At the r²SCAN+U+rVV10 level, WCrRa₂O₆ in C2/m, No. 12 shows a largest atomic magnetic moment of 2.32 Bohr magnetons.
At the r²SCAN+U level, Fe₅Na₃O₉ in P2₁, No. 4 shows a largest atomic magnetic moment of 3.70 Bohr magnetons, a μ0M of 0.00 T and a lowest energy among non-FM spin configurations, referenced to FM of -295 meV per magnetic atom.
According to PBE, K2NiF4-type distrontium ruthenate has a largest atomic magnetic moment of 0.30 Bohr magnetons, a μ0M of 0.07 T, an absolute value of the spin polarization at EF of 17 % and a lowest energy among non-FM spin configurations, referenced to FM of 0.0 meV per magnetic atom.
At the r2SCAN level, SrMnGe2 in I-4m2 shows a largest atomic magnetic moment of 3.87 Bohr magnetons, a μ0M of 0.00 T, an absolute value of the spin polarization at EF of 0.0 % and a lowest energy among non-FM spin configurations, referenced to FM of -127 meV per magnetic atom.
According to r²SCAN+U, Ni₃Tl₂K₂Cl₁₀ in C2/m, No. 12 has a largest atomic magnetic moment of 1.66 Bohr magnetons, a μ0M of 0.00 T and a lowest energy among non-FM spin configurations, referenced to FM of -35 meV per magnetic atom.
According to r²SCAN+U, VLiF₃ in R3c, No. 161 has a largest atomic magnetic moment of 2.28 Bohr magnetons, a μ0M of 0.64 T and a lowest energy among non-FM spin configurations, referenced to FM of 1.2 meV per magnetic atom.
At the r2SCAN level, AlTc in P4/mmm, No. 123 shows a largest atomic magnetic moment of 1.10 Bohr magnetons, a μ0M of 0.00 T, an absolute value of the spin polarization at EF of 0.0 % and a lowest energy among non-FM spin configurations, referenced to FM of -14.4 meV per magnetic atom.
According to r2SCAN, MgMn2Ge2 in I4/mmm has a largest atomic magnetic moment of 3.54 Bohr magnetons, a μ0M of 0.00 T, an absolute value of the spin polarization at EF of 0.0 % and a lowest energy among non-FM spin configurations, referenced to FM of -147 meV per magnetic atom.